Computed values

| Crystal | Symmetry | System | Functional | Computed smallest valence-to-conduction band gap at the same k-point [eV] | experiment |
|---|---|---|---|---|---|
| GaInO$_{3}$ | R3c | -1.5% biaxial strain parallel to (11-20) | GLLB-SC | 3.468 | unstrained GaInO3 (β-Ga2O3 type, C2/m): band gap = 3.3 eV (approximate) |
| ordered Ge$_{0.5}$Si$_{0.5}$O$_{2}$ | C2 | +0.75% biaxial strain parallel to (001) | PBE+D3(BJ) | 4.163 | - |
| SnGeSi$_{2}$O$_{8}$ | C2 | -3% biaxial strain parallel to (001) | PBE | 3.330 | - |
| β-Ge3N4 | P63/m | - | PBEsol | 1.844 | - |